DFT results

In experiments on PbSe (NaCl type, Fm-3m) at ambient pressure, the zone-centre TO phonon is 44 cm⁻¹ (77 K). rocksalt PbSe (space group Fm-3m) (P = 2 GPa) was studied in DFT-PBE (remark: without LO-TO splitting), where its highest Γ-point phonon frequency equals 52 cm⁻¹.
trigonal PtCuAl3 (space group P3m1) was studied in DFT-r2SCAN (remark: without LO-TO splitting), where its highest Γ-point phonon frequency equals 377 cm⁻¹.
Within DFT (LDA), V3Rh (space group Pm-3n) (remark: without LO-TO splitting) is found to have a highest Γ-point phonon frequency of 320 cm⁻¹.
LiBSiO4 (space group I-4) (+0.8% biaxial strain in the (001) plane) was studied in DFT-PBEsol (remark: without LO-TO splitting), where its highest Γ-point phonon frequency equals 976 cm⁻¹.